Calculated properties

According to MACE-MPA-0 (machine-learned potential), orthorhombic Ag5 As1 S4 (space group Cmc21) has a volume of 21.9 Å3/atom. At the PET-MAD-S 1.6 (machine-learned potential) level, Zn5Se2Te3 (space group R3m) shows a min. optical phonon freq. at Γ (imag. as negative) of 33.95 1/cm. According to LDA, trigonal I1 P1 Zn2 (space group P3m1) has a min. optical phonon freq. at Γ (imag. as negative) of 39.35 1/cm. According to PBE, fcc lanthanum (space group Fm-3m) has a mean density of states in a window of roughly ±0.2 eV centred on EF of 1.938 states/eV per atom, an average Fermi velocity of 3.950 10⁵ m/s, a Hill-averaged shear modulus GH of 15.30 GPa, a modulus of elasticity (Hill average) of 38.15 GPa, a C11 of 38.64 GPa and a C12 of 18.29 GPa. In experiments on La (Fm-3m), the C11 is 34.5 GPa (fcc, single crystal, 298 K, metastable fcc phase) and the C12 is 20.4 GPa (fcc, single crystal, 298 K, metastable fcc phase). In experiments on La (A3 (hexagonal), P63/mmc), the Young's modulus is 38.44 GPa. In experiments on La (dhcp, P63/mmc), the shear modulus is 14.9 GPa. At the GFN1-xTB (tight binding) level, orthorhombic Al1 B7 N8 (space group Fmm2) (at 2 GPa) (remark: doubtful) shows an electron band mass of 1.25 m₀. According to revPBE, monoclinic C6 Mo1 Ta5 (space group C2/m) has a mean density of states in a window of roughly ±0.4 eV centred on EF of 0.342 states/eV per atom. According to SevenNet-0 (machine-learned potential), Pb2ZrRuO6 (space group Pmm2) has a volume of 14.0 Å3/atom. At the PBEsol level, tetragonal Ga1 In2 N4 Sc1 (space group I-4) shows a ρ of 5.913 g/cm³, an average nearest-neighbour interatomic distance of 2.028 Å, a lattice parameter a of 4.821 Å, a c-axis lattice parameter of 9.675 Å and a mean Sc-site bond distance (CN = 4) of 2.083 Å. According to LDA, MnP-type NiSi (space group Pnma) (-1.5% biaxial strain in the (100) plane) has a mean density of states in a window of roughly ±0.2 eV centred on EF of 0.253 states/eV per atom, an E(ε) − E(0) of 5.576 meV atom⁻¹ and a mean biaxial stress (tension positive) of -5.187 GPa. According to PET-OMat-S (machine-learned potential), quartz (silica) (space group P3121) (-1% (0001) biaxial strain) has a min. optical phonon freq. at Γ (imag. as negative) of 122.6 1/cm. According to PBEsol, Nb2Ti6Si7Ge (space group Pmmm) (at 4 GPa) has a mean density of states in a window of roughly ±0.4 eV centred on EF of 0.580 states/eV per atom. According to PET-OMat-S (machine-learned potential), Y3Sc4GaN8 (space group Pmmm) has a bulk elastic modulus of 172 GPa. At the PBEsol level, SC16 gallium arsenide shows an average nearest-neighbour interatomic distance of 2.428 Å, a lattice parameter a of 6.930 Å and a mean Ga-site bond distance (CN = 4) of 2.480 Å. According to PBE, ZrTi3O8 (space group C222) (-1% uniaxial strain along [001]) has a lattice parameter a of 5.471 Å, a lattice parameter b of 10.07 Å, a c-axis lattice parameter of 5.402 Å, a ρ of 4.048 g/cm³, an average nearest-neighbour interatomic distance of 1.952 Å and a min. O–1NN distance of 1.922 Å. According to r2SCAN, orthorhombic In2 La1 (space group Imma) has a volume of 28.5 Å3/atom. According to PBEsol, Sn3Ge2Si (space group Cm) has a formation enthalpy of 0.07 eV per atom.